4H-SiC, Si<sub>i</sub>, 4H polytype, charge +1, spin 1/2, about C1 symmetry, nucleus: C with 4 Si at 1.87 to 1.90 Å, 6.64 Å from the atom with the most spin / HSE (remark: this charge is never the stable one; probably depends on the cell's size; sensitive to the k-mesh; rough, as it's sensitive to the k-mesh) / smallest-magnitude principal value of the ¹³C hyperfine tensor: 28.9 MHz / principal ¹³C hyperfine coupling constant of intermediate magnitude: 29.7 MHz / largest-magnitude principal value of the ¹³C hyperfine tensor: 30.4 MHz / core spin-polarisation contribution to the ¹³C Fermi contact term: 1.02 MHz